Simulation summary

Crystal  Symmetry  System  Theory  Cutoff frequency for 50% of the phonon heat transport in 100 nm grains [cm^-1]  Cutoff frequency for 90% of the phonon heat transport in 100 nm grains [cm^-1]
NdB3O6  C2/c  at 300 K  r2SCAN meta-GGA  107  639
CdLi$_{2}$SiO$_{4}$  Pnma, orthorhombic  at a temperature of 300 K  r2SCAN meta-GGA  73  222
ordered Mg$_{2}$Sn$_{0.5}$Ge$_{0.5}$  R$\bar{3}$m, rhombohedral  at a temperature of 300 K  r2SCAN meta-GGA  82  212
PdNiMgO$_{4}$  Imma, orthorhombic  at a temperature of 300 K  r2SCAN+U  105  251
AuCuS  Cmcm, orthorhombic  at a temperature of 300 K  r2SCAN meta-GGA  37  159
Ba$_{3}$Si$_{2}$As$_{4}$  C2/c, monoclinic  at a temperature of 300 K  r2SCAN+rVV10  48  103
EuLi$_{2}$GeS$_{4}$  I$\bar{4}$2m, tetragonal  at a temperature of 300 K  r2SCAN meta-GGA  60  204
Dy$_{2}$O$_{6}$S  C2/c, monoclinic  at a temperature of 600 K  r2SCAN meta-GGA  88  501